Compound & System & Method & Remark & Result \\
\hline
diamond (C) & Sb_C, lowest formation energy configuration for each q & HSE06 & it may have changed its form & CTL (+1/0) from the valence band edge at +1% strain, [110] uniaxial loading, most favourable orientation 4.915 eV \\
c-Si & Cu_Si, lowest formation energy configuration for each q & HSE06 & the spin is unsure; it may have changed its form & CTL (0/-1) from the valence band edge at +1% strain, [110] uniaxial loading, most favourable orientation 0.435 eV \\